## clean Si(100)-p(2×2) buckled-dimer surface after addition of 1.7 HCl per nm², recoil ejection of SiCl from the surface, entire SiCl fragment knocked perpendicularly away from the surface, initially held by 3 Si–Si bonds with its Si atom 1.94 Å lower than the highest atom, lateral cell area 1.18 nm², 0 K
r2SCAN meta-GGA results
remark: on a coarse k-mesh that may miss the band edges
calculated bandgap (Eg) of the slab model before recoil momentum is imparted: 0.78 eV